Calculated properties

Crystal	Case	Functional	Remark	Result
hydroxylated monoclinic ZrO2(-111) with 4.5 bridging OH nm⁻²	reaction O-H* + Hf(MeCp)2Me2 → O-Hf(MeCp)2Me* + CH4 (Hf(MeCp)2Me2 = dimethylbis(methylcyclopentadienyl)hafnium), surface cell area 1.33 nm²	rev-vdW-DF2//r2SCAN+rVV10	not checked against measurements	reaction energy from the separated reactants to the adsorbed products -2.46 eV; overall reaction energy, separated reactants to separated products -2.40 eV; product desorption energy 0.05 eV
the reaction CH3C(O)CHC(O)CH2O* → CH3C(O)CHC(O)CHO* + H* on Cu(111)	-	RPBE//rev-vdW-DF2	not checked against measurements	ΔE_rxn (species adsorbed separately) 0.54 eV
reaction Ru(cod)* → Ru(cyclo[CCH2CH2CHCHCH2CH2CH])* + H* on Ru(0001)	cod: 1,5-cyclooctadiene	r2SCAN+rVV10//rev-vdW-DF2	this method puts whole depositions too far uphill	ΔE_rxn (species adsorbed separately) -0.56 eV
AlH(CH3)2Br* + TaBr4* → Ta(CH3)Br4* + AlH(CH3)Br* on Al3Ta(110) (Al termination)	-	RPBE//rev-vdW-DF2	this method puts whole depositions too far uphill	ΔE_rxn (species adsorbed separately) 0.74 eV